## Pd3V2S8 [Pbam]
r2SCAN results
principal component of the electric field gradient at the vanadium site: -4.20 ×10²¹ V/m²
EFG asymmetry (V): 0.64
magnitude of C_Q(V): 5.28 MHz
V NQR frequency ν_NQR (highest line): 1.08 MHz

## NpBrClF [R3m]
r²SCAN+rVV10 results
d_NN(Np–F): 2.38 Å
d_NN(Np–Cl): 2.94 Å
d_NN(Br–F): 3.08 Å

## RbLi6SbO6 [R-3m]
r2SCAN results
effective mass of electrons in the (001) plane: 0.47 m_e
c-axis electron effective mass: 0.64 m_e

## 2H-AgCoO2 [P63/mmc]
r²SCAN+U results
bulk/shear modulus ratio: 3.13
longitudinal elastic wave velocity (v_l): 5.95 km/s
S-wave velocity V_S: 2.81 km/s
average sound speed v_avg: 3.17 km/s
Debye temperature: 425 K
lower limit of lattice thermal conductivity: 1.3 W m⁻¹ K⁻¹